HSE06 hybrid DFT run on In₃Al₃P₅Sb [P3m1, No. 156], (10-10) biaxial strain, ε = +3% finished: average DOS within approximately ±0.4 eV of the Fermi level = 0.051 states/eV per atom
DFT (PBEsol) run on Pd₂AuSn [Pmmm, No. 47], lattice parameters set to Pd₂CuSn values finished: average DOS within approximately ±0.4 eV of the Fermi level = 0.466 states/eV per atom
r2SCAN meta-GGA run on Hf3Zr2VN6 [P3m1] finished: average DOS within approximately ±0.4 eV of the Fermi level = 0.402 states/eV per atom
HSE12 run on NbMoWReSe₈ [Pmm2, No. 25], under biaxial strain of +1.5% in the (010) plane, other dimensions fixed finished: average DOS within approximately ±0.4 eV of the Fermi level = 0.235 states/eV per atom
DFT (PBEsol) run on Y3Co7Ni2 [R-3m] finished: average DOS within approximately ±0.4 eV of the Fermi level = 1.234 states/eV per atom, spin polarization around the Fermi energy = -46.85 %, Hill-averaged shear modulus G_H = 49.50 GPa, Hill-averaged Young's modulus = 133.2 GPa, C11 = 209.6 GPa, C12 = 123.9 GPa
MS-B86bl run on Mg₆Pd₈BiAs [P2/m, No. 10] finished: average DOS within approximately ±0.4 eV of the Fermi level = 0.336 states/eV per atom
DFT (PBEsol) run on ZrB₁₂ [Fm-3m, No. 225], (111) biaxial strain, ε = +1.2% finished: average DOS within approximately ±0.4 eV of the Fermi level = 0.102 states/eV per atom, energy difference ΔE with respect to the unstrained lattice = 4.309 meV per atom, mean in-plane stress σ_∥ (positive = tensile) = 7.329 GPa
DFT (PBEsol) run on Fe₃Pt₂PdNi₆ [Pmm2, No. 25] finished: average DOS within approximately ±0.4 eV of the Fermi level = 0.942 states/eV per atom, spin polarization around the Fermi energy = -57.30 %, maximum spin magnetic moment on a single atom = 3.077 μB
r2SCAN+rVV10 run on NbMo₃SSe₇ [Pm, No. 6] finished: average DOS within approximately ±0.4 eV of the Fermi level = 0.291 states/eV per atom
mBEEF run on ordered Sc₄.₅Al₁.₅N [P-3m1, No. 164], (0001) biaxial strain, ε = +1.5% finished: average DOS within approximately ±0.4 eV of the Fermi level = 0.796 states/eV per atom
r2SCAN meta-GGA run on Sn₆Ge₇Pb₃ [Pm, No. 6] finished: average DOS within approximately ±0.4 eV of the Fermi level = 0.173 states/eV per atom
r2SCAN+rVV10 run on ordered TaTe₀.₂₅S₁.₇₅ [R3m, No. 160] finished: average DOS within approximately ±0.4 eV of the Fermi level = 0.522 states/eV per atom